Calculated properties

The recoil ejection of O from the surface of rearranged form of fluorinated β-Ga2O3(010), with terminal F and bridging F (O recoil of 12.45 eV, one trajectory, polar 50° from the outward normal, azimuth random among open directions, O 1.75 Å below the topmost atom with 3 bonds to surface Ga atoms, 1.37 nm² cell, 0 K) was studied in r²SCAN molecular dynamics, where its kinetic energy of the O along the normal (at 82.7 fs) equals 0.60 eV.
Within r²SCAN molecular dynamics, the recoil ejection of O from the surface of (110)-oriented aluminum with 4.4 × 10¹⁴ oxygen atoms/cm² added to its bare surface (outermost O atom with 2 O-Al bonds to the surface, 10.63 eV recoil along the outward surface normal, 0.90 nm² cell, 0 K, single trajectory) is found to have a kinetic energy of the O along the normal (at 4.87 fs) of 9.10 eV, a kinetic energy of the O along the normal (at 10.43 fs) of 6.10 eV, a kinetic energy of the O along the normal (at 16.18 fs) of 3.81 eV, a kinetic energy of the O along the normal (at 25.02 fs) of 2.38 eV, a kinetic energy of the O along the normal (at 35.67 fs) of 1.71 eV and a kinetic energy of the O along the normal (at 48.05 fs) of 1.21 eV.